amorphous Al2O3 between TaN(001) electrodes with 4.8 more O per nm², Ta atom (bonded to 6 N at 2.15 to 2.27 Å; 4.4 Å into the electrode from the electrode's outer plane) in a stack; PBEsol ΔSCF on r²SCAN geometries (remark: atoms' shifts narrowly missed their lab check; one small model of the interface; the stack has a lower, rebuilt form); Ta 4f core-level shift relative to the free TaF$_5$ molecule (solid BE from E$_F$, molecular BE from E$_{vac}$): -11.27 eV; Ta 4f binding energy shift relative to the average peak position in the electrode interior: 0.01 eV; initial-state contribution to the Ta 4f core-level shift relative to the mean line inside the electrode: 0.01 eV; final-state (screening) contribution to the Ta 4f binding-energy shift, referenced to the electrode-interior average: 0.00 eV
metal-insulator-metal stack (monoclinic HfO$_2$(001), TaN(001) electrodes), Ta atom (bonded to 1 O at 2.21 Å, 5 N at 2.22 to 2.32 Å and 1 Ta at 2.78 Å; in the electrode's outer plane) in a stack; r²SCAN ΔSCF (remark: atoms' shifts narrowly missed their lab check; one small model of the interface; the stack has a lower, rebuilt form); Ta 4f core-level shift relative to the free TaF$_5$ molecule (solid BE from E$_F$, molecular BE from E$_{vac}$): -11.73 eV; Ta 4f binding energy shift relative to the average peak position in the electrode interior: 0.21 eV
amorphous SiO$_2$ sandwiched between TaN(001) electrodes with 4.0 additional O atoms/nm², Ta atom (bonded to 6 N at 2.15 to 2.23 Å and 1 Ta at 2.73 Å; 2.3 Å into the electrode from the electrode's outer plane) in a stack; LAK ΔSCF on r²SCAN geometries (remark: atoms' shifts narrowly missed their lab check; one small model of the interface); Ta 4f core-level shift relative to the free TaF$_5$ molecule (solid BE from E$_F$, molecular BE from E$_{vac}$): -11.95 eV; Ta 4f binding energy shift relative to the average peak position in the electrode interior: -0.22 eV
amorphous Ta$_2$O$_5$ sandwiched between TiN(001) electrodes with 5.2 additional O atoms/nm², Ta atom (bonded to 6 O at 1.86 to 2.22 Å; 3.5 Å into the amorphous Ta2O5 from the electrode's outer plane) in a stack; PBEsol ΔSCF on r²SCAN geometries (remark: atoms' shifts narrowly missed their lab check; one small model of the interface; the oxide's binding energies are probably too high); Ta 4f core-level shift relative to the free TaF$_5$ molecule (solid BE from E$_F$, molecular BE from E$_{vac}$): -10.27 eV